Simulation summary

| compound | symmetry | case | functional | remark | result | measured |
|---|---|---|---|---|---|---|
| hexagonal GaAs (gallium monoarsenide) | P6$_3$mc | (10$\bar{1}$0) inversion domain boundary with the Holt structure, repeated every 31 Å | DFT-r2SCAN | not checked against measurements | calculated band gap narrowing 0.253 eV; valence band edge relative to the perfect crystal's 0.169 eV; conduction band edge relative to the perfect crystal's -0.084 eV | - |
| Mn adatom on a free-standing 1H-WSe$_2$ monolayer with a nearest-neighbour Se divacancy in the top layer | - | - | rev-vdW-DF2 on r2SCAN+rVV10 geometries | the same calculation in r2SCAN+rVV10 missed its lab check | binding energy (at its deepest site, against the free atom, positive if bound) 3.36 eV; energy relative to the free atom (at the transition state for passing through) -0.43 eV; energy relative to an adatom on the pristine sheet (at its deepest site) -3.00 eV; energy relative to an adatom on the pristine sheet (at the transition state for passing through) -0.07 eV | - |
| TiN(111), with a full layer of O in the places of the next N, and H on one O in three | - | C atom (bonded to 3 H and C; one of 3 alike) of intact adsorbed GaEt3, coverage 1.08 per nm² | r2SCAN on r2SCAN+rVV10 geometries | an idealized termination | Bader charge of C (ground state) -0.04 e; range of the initial-state C 1s shifts over the like atoms (highest less lowest) 0.10 eV | - |
| acetic acid adsorbed on fluorinated rutile SnO2(110), with 4.7 terminal F and 4.7 bridging F per nm² | - | coverage 0.78 per nm², intact | HSE06-D3//r2SCAN+rVV10 | not checked against measurements; depends on the slab's thickness | adsorption energy (negative if bound) -0.83 eV | - |
| SiO$_2$ (amorphous, low density) | - | reaction Si-O + HF → Si-F + H-O of one molecule with one Si-O bond, at one 1.62 Å bond picked as typical, with the attacked Si bonded to 4 O, and the leaving O to 2 Si at an angle of 125° to the bond, with the molecule beside it, before it reacts | r2SCAN+rVV10 | the glass is a bond-switching model | distance from the attacked Si to the leaving O 1.65 Å; distance from the attacked Si to the molecule's F 3.09 Å; distance from the molecule's F to the transferred H 0.96 Å; distance from the leaving O to the transferred H 1.57 Å | - |
| Si(OH)$_3$-H + CH3CO3H reaction (Si–H oxidation, aqueous) | - | 3 further explicit waters, etchant at 1 mol/L, multistep oxidation | ωB97M-V/C-PCM//B3LYP-D4 | this method missed its lab check | Gibbs energy of the reactant complex relative to the separated reactants (25 °C) 18.1 kJ/mol; Gibbs energy of the first intermediate relative to the separated reactants (adduct, 25 °C) 70.3 kJ/mol; Gibbs energy of the second transition state relative to the separated reactants (2 H transfers, 25 °C) 80.4 kJ/mol; Gibbs energy of the second intermediate relative to the separated reactants (adduct, 25 °C) 46.3 kJ/mol; Gibbs energy of the product complex relative to the separated reactants (25 °C) -437.1 kJ/mol | - |
| Ge dangling bond (backed by two Ge and one O) with P in place of the Ge near the interface of SiO2 on Ge(001) | - | 0.6 Å into the Ge from interface 1 | DFT-HSE06 | one site in one model; one charge is only metastable; this method missed its lab check | transition level above valence band of Ge (+2/0) -1.00 eV | - |
| titanium–zirconium neutral-atom pair in isolation | - | lowest electronic state found, head-on collision, by centre-of-mass energy | scalar-relativistic ωB97M-V | not checked against measurements | distance of closest approach (at 1 eV) 1.722 Å; distance of closest approach (at 3 eV) 1.631 Å; distance of closest approach (at 10 eV) 1.472 Å; distance of closest approach (at 30 eV) 1.279 Å; distance of closest approach (at 100 eV) 1.033 Å; distance of closest approach (at 300 eV) 0.806 Å | - |
| polar orthorhombic (Pca21) Hf0.5Zr0.5O2 with Gd on 6.25% of the cation sites and compensating vacancies on 1.56% of the O sites | - | (001) film at -2% biaxial strain, one quasi-random Hf15Zr15Gd2O63 cell, uniform polarization reversal through the tetragonal structure | r2SCAN+rVV10 | - | mean travel of the anions relative to the cations 0.557 Å; effective charge of an anion over its travel -2.03 e | - |
| gaseous PHBr | - | name: bromohydridophosphorus | ωB97M-V//ωB97X-D3(BJ) | - | change in the cation's energy on relaxing from the neutral's geometry -0.14 eV; change in the anion's energy on relaxing from the neutral's geometry -0.13 eV | - |
| the gas-phase dissociative ionization e⁻ + BMe2(OtBu) → BMe(OtBu) + CH3⁺ + 2 e⁻ | - | - | B2GP-PLYP-D3(BJ)//ωB97X-D3(BJ) | not checked against measurements | thermochemical threshold energy at 0 K 13.92 eV | - |
| antipolar orthorhombic (Pbca) Hf$_{0.5}$Zr$_{0.5}$O$_2$ doped with 6.25 cat.% Ga, charge-compensated by oxygen vacancies on 1.56% of the O sites | - | clamped to the polar phase's (111) plane at +1% biaxial strain, in its own lowest orientation, one quasi-random Hf15Zr15Ga2O63 cell | HSE06 on r2SCAN+rVV10 geometries | not checked against measurements | calculated band gap (counting any defect levels) 5.3 eV | - |
| *BHBr$_2$ → *BBr$_2$ + *H over Mo(111) | - | - | harmonic transition-state theory on RPBE//rev-vdW-DF2 | only an estimate, as no saddle converged; a reactant or product has no intact minimum; further bonds break past the saddle | log10 of the forward rate constant in s⁻¹ (200 °C) 6.6; log10 of the forward rate constant in s⁻¹ (300 °C) 7.7; log10 of the forward rate constant in s⁻¹ (400 °C) 8.6; log10 of the reaction probability per collision from the gas (300 °C) 0.0 | - |
| D022 titanium trialuminide | - | - | DFT-PBEsol | - | lattice constant a 3.816 Å; lattice constant c 8.550 Å | a = 3.846, c = 8.607 Å |
| one adsorbed Ir atom on a (111)-oriented Cu substrate compressed by 1.5% along both in-plane directions | - | - | transition-state theory on RPBE with r2SCAN+rVV10's prefactor | not checked against measurements; only a scale, as the barrier is under 3 kT | rate per path of hopping in the easiest direction (100 °C) 1.2e+11 s⁻¹; rate per path of hopping in the easiest direction (250 °C) 2.7e+11 s⁻¹; rate per path of hopping in the easiest direction (400 °C) 4.2e+11 s⁻¹ | - |
| polar orthorhombic (Pca21) Hf0.5Zr0.5O2 with Y on 3.12% of the cation sites and Ta on 3.12% of the cation sites | - | stress-free, one quasi-random Hf15Zr15YTaO64 cell, uniform polarization reversal through the tetragonal structure | r2SCAN+rVV10 | not checked against measurements | switching barrier 57.1 meV per formula unit; energy of the reversed state relative to the start, with the dopants left in place -1.2 meV per formula unit; spontaneous polarization (half the charge switched along c) 53.4 μC/cm² | - |
| monoclinic InGaZnO$_4$ (indium gallium zinc oxide) | P2/m | Mn$_\text{Ga}$ defect, Ga and Zn ordered in rows, charge 0, spin 2, about Cs symmetry, nucleus: O with 2 Zn at 1.96 Å, 1 Mn at 1.97 Å and 1 Ga at 2.08 Å, 1.97 Å from the atom with the most spin | r2SCAN on HSE06 geometries | in a test radical the isotropic part was over 25% off the all-electron value | isotropic ¹⁷O hyperfine coupling a -10.9 MHz; axial ¹⁷O hyperfine coupling b (A∥ = a + 2b) 1.12 MHz | - |
| reaction Ru(Me-amd)2(CO)2* → Ru(CH3NC(CH3)NCH2)(Me-amd)(CO)2* + H* on Ru(0001) precovered with 10.1 H per nm² | - | 1.59 nm² cell, Me-amd: N,N'-dimethylacetamidinate | rev-vdW-DF2 | this method missed its lab check on clean surfaces' barriers; the search may have missed a lower arrangement of the layer; it binds differently on the clean surface | energy of the transition state less that on the clean surface, both relative to the gas 0.84 eV | - |
| Ge(100)-(2×1), with one H on each dimer atom | - | reaction Ge-H* + TiCl4 → Ge-TiCl3* + HCl (ligand exchange on a hydrogen-ended surface), 1.28 nm² cell | transition-state theory on r2SCAN+rVV10 | not checked against measurements | log10 of the rate constant of crossing the barrier in s⁻¹ (from the adsorbed state, 300 °C) 1.6; log10 of the rate constant of crossing the barrier in s⁻¹ (from the adsorbed state, 400 °C) 3.3 | - |
| gaseous AuCl(CNMe)⁻ | - | doublet, anion of: chloro(methyl isocyanide)gold | ωB97X-D3(BJ) | - | Au-Cl distance 2.338 Å; Au-C distance (center to ligand) 1.984 Å; C-Au-Cl angle 177 degrees | - |
| amorphous Ga-Zn oxide (Ga:Zn = 1:5) | - | Zn atom (bonded to 4 O; 3.93 Å from the defect) at an O vacancy holding one H (charge -1; as H on metal; the missing O was bonded to 2 Ga and 1 Zn; nearest metals Ga at 1.7 Å, Zn at 1.8 Å, Ga at 2.5 Å, Zn at 3.1 Å and Zn at 3.3 Å) | LAK on r2SCAN geometries | such values missed their lab check; a learned potential made the glass; metals trap two of the electrons, and in HSE06 such forms are almost never as stable as charge +1 | quadrupole coupling C_Q of ⁶⁷Zn 26.9 MHz | - |
| ZrO$_2$ glass | - | one Ne atom | transition-state theory on r2SCAN+rVV10 | not checked against measurements; a learned potential made the glass; uncertain by an order of magnitude or more; a real film may be far more permeable | log10 of the permeability in mol/(m s Pa) (dilute gas, 25 °C, median over 5 cells) -64.7; log10 of the permeability in mol/(m s Pa) (dilute gas, 200 °C, median over 5 cells) -45.9; log10 of the permeability in mol/(m s Pa) (dilute gas, 400 °C, median over 5 cells) -36.4 | - |
| hydroxylated α-Al2O3(0001), with 15.3 bridging OH per nm² | - | band of the umbrella of SiH3 bonded to O (one mode per cell) at the reacting site after the step O-H* + SiH3(NSi2H6) → O-SiH3* + disilazane, 1.4 nm² cell | rev-vdW-DF2 | such values missed their lab check in r2SCAN+rVV10; the product may have lower forms | harmonic wavenumber 1010 cm-1 | - |
| aqueous species Si(GeH$_3$)$_2$F–GeH$_3$ | - | before any attack on the bond shown by the dash | ωB97M-V/SMD//B3LYP-D4 | - | Si-Ge Wiberg bond order (bond to the leaving group) 0.96; intrinsic atomic orbital charge on the central Si 0.66 e; intrinsic atomic orbital charge on the leaving Ge 0.22 e; HOMO energy -9.369 eV; LUMO energy (may be a diffuse state) 0.853 eV | - |